Calculated properties

Formula, Space group, Case, Functional, Remark, "Distance from the Au atom to its nearest neighbour, As (charge 0) [Å]", Displacement of the Au atom from the lattice site (charge 0) [Å]
zinc-blende AlAs, No. 216, Au on the Al site (Au_{Al}), DFT (r2SCAN), this charge state isn't settled, 2.49, 0.19